{"compound": "cubic diamond (carbon)", "system": "substitutional Ni atom, charge -1, spin 3/2, about Td symmetry, nucleus: C with 4 C at 1.52 to 1.54 Å, 5.05 Å from the atom with the most spin, mean of 12 alike", "method": "r2SCAN on HSE06 geometries", "net spin on the atom (in its Voronoi cell) [electrons]": 0.005}
{"compound": "amorphous Ga-Zn oxide (Ga:Zn = 1:1)", "system": "Ga atom (bonded to 5 O; 2.60 Å from the defect) at interstitial H (charge +1; as a hydroxyl; nearest metals Zn at 2.4 Å, Ga at 2.4 Å, Zn at 2.4 Å, Ga at 2.6 Å and Zn at 3.0 Å)", "method": "HSE06 on r2SCAN geometries", "remark": "such values missed their lab check; a learned potential made the glass; the sign means little, as η is near 1", "quadrupole coupling C_Q of ⁷¹Ga [MHz]": -13.2}
{"compound": "chlorinated α-Al₂O₃(0001) (5.1 nm⁻² terminal Cl, 5.1 nm⁻² μ-OH)", "system": "reaction O-H* + ZrCp(NMe2)3 → O-Zr(C5H5)(NMe2)2* + HNMe2 (first ligand exchange), 1.37 nm² supercell", "method": "transition-state theory on RPBE//r2SCAN+rVV10", "remark": "r2SCAN+rVV10 missed its lab check on barriers; a higher saddle may lie on the way; a lower path may exist; the saddle covers only a later part of the step", "log10 of the rate constant of crossing the barrier in s⁻¹ (from an intermediate, 100 °C)": -69.3, "log10 of the rate constant of crossing the barrier in s⁻¹ (from an intermediate, 200 °C)": -51.9, "log10 of the rate constant of crossing the barrier in s⁻¹ (from an intermediate, 300 °C)": -40.6, "log10 of the rate constant of crossing the barrier in s⁻¹ (from an intermediate, 400 °C)": -32.6}
{"compound": "gas-phase reaction of Pt(CH₃)₂(CO)₂ with SiH₂Cl₂ giving the oxidative-addition product Pt(SiH₂Cl)(CH₃)₂Cl(CO)₂", "method": "transition-state theory with Eckart tunneling on ωB97M-V//ωB97X-D3(BJ)", "remark": "this method missed its lab check on rates; part of the path wasn't followed, so the barrier may be higher; may be far slower at low pressure", "log10 of the reaction probability per collision (100 °C, high-pressure limit)": -29.1, "log10 of the reaction probability per collision (200 °C, high-pressure limit)": -24.2, "log10 of the reaction probability per collision (300 °C, high-pressure limit)": -21.0, "log10 of the reaction probability per collision (400 °C, high-pressure limit)": -18.7}
{"compound": "Si₂H₆* dissociation to SiH₃SiH₂* + H* on the Ru/Si termination of CsCl-type RuSi(110), Cl-precovered at 7.2 nm⁻²", "system": "supercell area of 0.97 nm²", "method": "harmonic transition-state theory on RPBE//rev-vdW-DF2", "remark": "the surface itself rearranges; the layer rearranges into a higher form than its reference, and a lower one may exist", "log10 of the forward rate constant in s⁻¹ (200 °C)": 1.3, "log10 of the forward rate constant in s⁻¹ (300 °C)": 3.4, "log10 of the forward rate constant in s⁻¹ (400 °C)": 4.8}
{"compound": "HfZrO4", "space_group": "Pc", "system": "La on Hf's site next to a vacancy of O, polar orthorhombic phase, Hf and Zr in alternate (001) planes, charge 0, spin 1/2, on the O site with 2 Hf and 1 Zr at a mean 2.11 Å, about C1 symmetry, nucleus: O with 2 Hf at 2.12 to 2.24 Å and 2 Zr at 2.15 to 2.20 Å, 2.2 Å from the atom with the most spin", "method": "HSE06", "net p spin on the atom (in its PAW sphere) [electrons]": 0.005}
{"compound": "regular O atom (as a self-trapping site) near the interface of amorphous HfO2 on amorphous SiO2", "system": "4.6 Å into the amorphous HfO2 from interface 2, at a site bonded to 2 Hf, Fermi level at the VBM of amorphous HfO2", "method": "HISS", "remark": "one site in one model; not checked against measurements", "formation energy from the neutral site as built (charge +1) [eV]": -0.91, "formation energy from the neutral site as built (charge 0) [eV]": 0.00}
{"compound": "encounter complex in the gas-phase protolytic reaction of WO₂Cl₂ with CH₃CH₂OH yielding WO₂(CH₃CH₂O)Cl and HCl", "system": "2S+1 = 1", "method": "PBE0-D3(BJ)//ωB97X-D3(BJ)", "remark": "not checked against measurements", "enthalpy at 298 K relative to the separated reactants [kJ/mol]": -50.8}
{"compound": "gaseous AsEt", "system": "name: ethylarsenic", "method": "binary-encounter-Bethe (BEB) theory on G0W0 levels//ωB97X-D3(BJ)", "remark": "not checked against measurements", "total electron-impact ionization cross section at 10 eV [Å²]": 0.350, "total electron-impact ionization cross section at 12 eV [Å²]": 1.12, "total electron-impact ionization cross section at 15 eV [Å²]": 2.44, "total electron-impact ionization cross section at 20 eV [Å²]": 4.89, "total electron-impact ionization cross section at 30 eV [Å²]": 8.12, "total electron-impact ionization cross section at 50 eV [Å²]": 10.3}
{"compound": "ceria (CeO2)", "space_group": "Fm-3m", "system": "Zr on Ce's site", "method": "HSE06", "distance from the Zr atom to its nearest neighbour, O (charge +3) [Å]": 2.04, "displacement of the Zr atom from the lattice site (charge +3) [Å]": 0.42, "distance from the Zr atom to its nearest neighbour, O (charge +2) [Å]": 2.07, "displacement of the Zr atom from the lattice site (charge +2) [Å]": 0.39, "distance from the Zr atom to its nearest neighbour, O (charge 0) [Å]": 2.26, "displacement of the Zr atom from the lattice site (charge 0) [Å]": 0.01}
{"compound": "rock-salt magnesium monoxide", "system": "Mg-site Ag, net magnetization 1 μB (q = 0), 0 μB (q = -1)", "method": "HISS", "remark": "such values missed their lab check", "relaxation energy (charge 0, from the geometry of charge -1) [eV]": 1.36, "Huang Rhys factor (charge 0, from the geometry of charge -1)": 20, "effective phonon energy (charge 0, along the 0/-1 configuration coordinate) [meV]": 61, "relaxation energy (charge -1, from the geometry of charge 0) [eV]": 1.47, "Huang Rhys factor (charge -1, from the geometry of charge 0)": 22, "effective phonon energy (charge -1, along the 0/-1 configuration coordinate) [meV]": 62}
{"compound": "La₂O₃ (0001) (hexagonal, hydroxylated, 10.0 OH/nm²)", "system": "reaction O-H* + WF6 → O-WF5* + HF (first ligand exchange), 1.20 nm² supercell", "method": "r2SCAN+rVV10", "remark": "this method missed its lab check on barriers; a higher saddle may lie on the way; a more strongly bound state lies off this path; other bonds change too", "activation barrier (from the adsorbed state) [eV]": 0.94}